{"compound": "α-quartz SiO2", "space_group": "P3221", "system": "vacancy of Si next to interstitial H, charge +1, spin 1, about C1 symmetry, nucleus: Si with 4 O at 1.57 to 1.80 Å, part of the defect, 3.48 Å from the atom with the most spin", "method": "DFT-HSE06", "remark": "the isotropic part lacks core polarization", "²⁹Si Fermi contact term [MHz]": 0.11, "axial spin-dipolar term b of the ²⁹Si A-tensor (A∥ = a_iso + 2b) [MHz]": -0.44}
{"compound": "diamond cubic Si", "space_group": "Fd-3m", "system": "Ir on Si's site, charge 0, spin 1/2, about C3v symmetry, nucleus: Si with 1 Ir at 2.31 Å and 3 Si at 2.35 to 2.39 Å, 2.31 Å from the atom with the most spin, mean of 3 alike", "method": "PBEsol on HSE06 geometries", "remark": "rough, as it's sensitive to the k-mesh; the isotropic part lacks core polarization", "²⁹Si Fermi contact term [MHz]": -4.18, "axial spin-dipolar term b of the ²⁹Si A-tensor (A∥ = a_iso + 2b) [MHz]": -2.21}
{"compound": "4H-SiC", "system": "Cu_{Si}, 4H polytype, charge 0, spin 3/2, on the hexagonal site of Si, about C3v symmetry, nucleus: Si with 4 C at 1.86 to 1.89 Å, 3.09 Å from the atom with the most spin, mean of 6 alike", "method": "PBEsol on HSE06 geometries", "remark": "the isotropic part lacks core polarization", "²⁹Si Fermi contact term [MHz]": 2.24, "axial spin-dipolar term b of the ²⁹Si A-tensor (A∥ = a_iso + 2b) [MHz]": -0.57}
{"compound": "beta-Si3N4", "space_group": "P63/m", "system": "Pt on Si's site, charge -1, spin 1/2, about C1 symmetry, nucleus: Si with 4 N at 1.66 to 1.74 Å, 3.11 Å from the atom with the most spin", "method": "DFT-HSE06", "remark": "the isotropic part lacks core polarization", "²⁹Si Fermi contact term [MHz]": -5.71, "axial spin-dipolar term b of the ²⁹Si A-tensor (A∥ = a_iso + 2b) [MHz]": -0.91}